Calculations on a surface Zn atom (bonded to 3 O; 1.5 Å below the adsorbate-free surface's top heavy atom) beside intact adsorbed Si2H6 on hydroxylated wz-ZnO(0001) (5.6 μ-OH nm⁻²) (areal coverage of 0.92 per square nanometer) with r²SCAN ΔSCF on r²SCAN+rVV10 geometries (remark: its lab check passed, but had no case like this; the slab has an unscreened polarization field; at best metastable, as a reacted form is lower; a bond of the surface opens) yield a final-state contribution to the Zn 2p3/2 core-level shift relative to the substrate peak of -0.12 eV.